Calculated properties

1. AlN, Ga-for-Al substitution next to a Si-for-Al substitution, charge -1, Cs symmetry, local vibrational mode: the only one, mainly a stretch of N-Si: r2SCAN vibrational frequency in the harmonic approximation 996 1/cm, harmonic vibrational frequency (72-site supercell, single k-point) 968 1/cm, harmonic frequency with the defect's ²⁸Si replaced by ³⁰Si 990 1/cm, harmonic frequency ω with nitrogen-15 substituted for one nitrogen-14 atom at a distance of 1.68 Å from the defect's silicon 973 1/cm